First-principles data

AlNiRhY2 (space group Imm2), (1 0 0) slab, 8.2 Å film
functional: DFT (r2SCAN)
WF: 3.49 eV